r²SCAN+rVV10 predicts that the reaction Ru(tmm)(CO)3 → Ru(CO)3* + tmm* (Ru(tmm)(CO)3 = tricarbonyl(trimethylenemethane)ruthenium) at a full inhibitor layer of (dimethylamino)trimethylsilane (bound by SiMe3(NMe2) → SiC5H14N* + ½ H2; 1.9 per nm²), less one molecule per cell, on bare Cu(110) (1.08 nm² cell) (remark: not checked against measurements) has a reaction energy (from the separated reactants to the adsorbed products) of -2.54 eV.
transition-state theory on optB88-vdW//r²SCAN+rVV10 gives the reaction O-H* + Si(NCO)4 → O-Si(NCO)3* + HNCO on methylated amorphous SiO2 (a model of SiOCH), with 2.8 Si-CH3 and 1.4 OH per nm² (1.45 nm² cell, gas at 10 Pa) (remark: r2SCAN+rVV10 missed its lab check on sticking probabilities; one patch of a glass that a learned potential made; the slab may have a lower form) a log10 of the net rate per site in s⁻¹, ignoring competing reactions (150 °C) of -7.1, a log10 of the net rate per site in s⁻¹, ignoring competing reactions (250 °C) of -6.3, a log10 of the net rate per site in s⁻¹, ignoring competing reactions (350 °C) of -5.7 and a log10 of the net rate per site in s⁻¹, ignoring competing reactions (450 °C) of -5.3.
transition-state theory on r²SCAN+rVV10 gives the reaction CoCp2 → C10H9Co* + H* (by C-H scission; CoCp2 = bis(cyclopentadienyl)cobalt) at a full inhibitor layer of bis(dimethylamino)dimethylsilane (bound by SiMe2(NMe2)2 → SiC6H17N2* + ½ H2; 1.9 per nm²) on bare Ru(0001) (1.57 nm² cell, gas at 10 Pa) (remark: not checked against measurements; assumes that the H is carried off; the inhibitors move aside, over an unknown barrier; with estimated vibrations) a log10 of the net rate per site in s⁻¹, ignoring competing reactions (150 °C) of -2.8, a log10 of the net rate per site in s⁻¹, ignoring competing reactions (250 °C) of -2.4 and a log10 of the net rate per site in s⁻¹, ignoring competing reactions (350 °C) of -2.1.
transition-state theory on rev-vdW-DF2//r²SCAN+rVV10 predicts that the reaction Mo(cht)(CO)3 → C10H7MoO3* + H* (by C-H scission, on the surface's metal atoms; Mo(cht)(CO)3 = tricarbonyl(cycloheptatriene)molybdenum) at a full inhibitor layer of bis(dimethylamino)dimethylsilane (bound by SiMe2(NMe2)2 → SiC4H12N* + C2H6N*; 1.1 per nm²), less one molecule per cell, on bare (100) face of TiN (at a gas pressure of 10 Pa, in a 1.78 nm² simulation cell) (remark: not checked against measurements; assumes that the H is carried off; with estimated vibrations) has a log10 of the net rate per site in s⁻¹, ignoring competing reactions (150 °C) of -3.3, a log10 of the net rate per site in s⁻¹, ignoring competing reactions (250 °C) of -0.8 and a log10 of the net rate per site in s⁻¹, ignoring competing reactions (350 °C) of -1.1.